Formula, Space group, System, Method, Result
SnSi2Ge2C, "Pc, no. 7", "superlattice, 2/2 stacking", DFT (r2SCAN), avg. NN distance (Ge) 2.254 Å; avg. NN distance (Si) 2.145 Å
Pt2SnGeO2, Pc, 1 + 1 superlattice, hybrid DFT (HSE06), avg. NN distance (Ge) 1.821 Å; avg. NN distance (Sn) 2.034 Å